Calculated properties

formula, space group, case, method, remark, result
a-Al2O3 with F (reconstructed), -, "one impact of a neutral 35 eV Ar atom, θ_i = 0°, aim point 0.1 Å off the centre of the largest gap between the top atoms, impact parameters 0.39 Å to Al (1.4 Å below the top) and 1.55 Å to O (0.9 Å below the top), T = 0 K, at the instant of maximum force on the projectile", r²SCAN+rVV10 on r²SCAN geometries, "not checked against measurements; one trajectory, not a mean; a learned potential made the glass", "E_pot − E_pot(slab at rest, projectile at ∞) 18.40 eV"
4H-SiC, P63mc, "interstitial Ir, 4H polytype, charge +2, spin 1/2, about Cs symmetry, nucleus: Si with 4 C at 1.85 to 1.94 Å, 2.68 Å from the atom with the most spin", DD-PBE0 on HSE06 geometries, this charge is never the stable one; sensitive to the k-mesh; the isotropic part lacks core polarization, isotropic ²⁹Si hyperfine parameter A_iso -27.1 MHz; ²⁹Si dipolar hyperfine coupling T (A∥ = a_iso + 2T) -1.43 MHz
uncovered (111) face of iridium, -, "band of the symmetric C-H stretch of CH3 bonded to Ir (one mode per cell) at the reacting site after the step SiMe3* → SiMe2* + Me* (earlier: SiMe3(NMe2) dissociates at its bond to NMe2), slab model with a cell area of 1.0 nm²", rev-vdW-DF2, not checked against measurements; the product may have lower forms, IR intensity per cell with the field normal to the surface 3.9 km/mol
gaseous BrO2, -, name: bromine dioxide, binary-encounter-Bethe (BEB) theory on G0W0 levels//ωB97X-D3(BJ), not checked against measurements, total EI cross section (100 eV) 6.67 Å²; total EI cross section (200 eV) 5.60 Å²; total EI cross section (500 eV) 3.43 Å²; total EI cross section (1000 eV) 2.11 Å²
In-doped wurtzite CdSe (P6₃mc) with 6.25% of the Cd sites replaced by In (1.1×10²¹ cm⁻³), -, "ordered neutral dopants, r2SCAN+rVV10 lattice parameters of the pristine host, spin-orbit coupling neglected", TASK on r²SCAN geometries, not checked against measurements, electron Fermi energy (E_F − E_c) with the donors replaced by host atoms and their electrons compensated by jellium 1.375 eV
bare Al(111), -, "ordered monolayer of the phosphonic acid C4H11O3P (R-PO(OH)2 → RPO3* + H2, R = butyl), 4.84 molecules per nm², 1 per cell", rev-vdW-DF2, not checked against measurements, bare-substrate work function 4.30 eV
"N2 adsorbed on hydroxylated bixbyite In2O3(111), with 3.4 bridging OH per nm²", -, "coverage 0.56 per nm², intact", r²SCAN+rVV10, -, net atoms-in-molecules (Bader) charge on the adsorbate -0.01 e; VL shift upon adsorption -0.02 eV
monoclinic HfO2, P21/c, "Ca on Hf's site next to interstitial Li, charge 0, spin 1/2, about C1 symmetry, nucleus: Li with 4 O at 1.88 to 1.99 Å, 1 Ca at 2.34 Å and 1 Hf at 2.61 Å, part of the defect, 3.93 Å from the atom with the most spin", HSE06 hybrid DFT, this charge is never the stable one, ⁷Li Fermi contact coupling A_iso -0.12 MHz; anisotropic ⁷Li hyperfine constant b (A∥ = a + 2b) 0.37 MHz; ⁷Li quadrupolar coupling constant C_Q -0.45 MHz; quadrupole asymmetry parameter 0.30; site spin magnetisation (Voronoi-cell integration) 0.000 electrons
Ag, Fm-3m, "freestanding 1.19 nm thick membrane with (111) surface orientation, made, slab of 5 atomic layers, ordered N adlayer (6.9 atoms/nm²) on the top surface", RPBE on rescaled r²SCAN geometries, not checked against measurements, "energy of adsorption per nitrogen atom from 1/2 N2, negative when bound, neglecting zero-point vibrations 3.44 eV"
non-crystalline In-Ga oxide of metal composition In:Ga = 2:1, -, "O atom (bonded to 2 In and 1 Ga; 3.23 Å from the defect) at an O vacancy (charge +2; the missing O was bonded to 4 In; nearest metals In at 2.2 Å, In at 2.4 Å, In at 2.6 Å, In at 2.7 Å and In at 3.5 Å)", r2SCAN meta-GGA, "not checked against measurements; a learned potential made the glass; without the cell's charged background, about 0.2 eV higher per unit of positive charge; with the core hole its sign may differ", O 1s XPS binding energy shift (initial-state approximation) referenced to the mean of all O sites in the defect-free film -0.33 eV; initial-state O 1s core-level binding energy shift relative to the same atom in the defect-free structure 0.21 eV
"cleavage of hydrogen from surface-bound CH3N(CH3)CH2CH2NCH2, with CH3N(CH3)CH2CH2NCH and H both staying adsorbed, on Ni2Al3(10-11) terminated by aluminum", -, -, rev-vdW-DF2, not checked against measurements, "reaction energy E_rxn, non-interacting separate adsorbates -0.22 eV"
wurtzite GaN, P63mc, "defect pair of Be on the Ga site and Fe on the Ga site, q = 0, S = 3, approximate C1 symmetry", DD-PBE0 on HSE06 geometries, a state with opposed spins is lower; not HSE06's ground state, total spin-up minus spin-down population of the Be atoms 0.02 electrons; total spin-up minus spin-down population of the Fe atoms 4.08 electrons; total spin-up minus spin-down population of the Ga atoms 0.10 electrons; total spin-up minus spin-down population of the N atoms 1.80 electrons